DFT results

With r²SCAN, we obtain for NbPt₅ (Cmmm, orthorhombic) an imaginary part of the interband dielectric function at 0.5 eV of 84, an imaginary part of the interband dielectric function at 0.75 eV of 41, an imaginary part of the interband dielectric function at 1 eV of 36, an imaginary part of the interband dielectric function at 1.25 eV of 36, an imaginary part of the interband dielectric function at 1.5 eV of 37 and an imaginary part of the interband dielectric function at 2 eV of 37.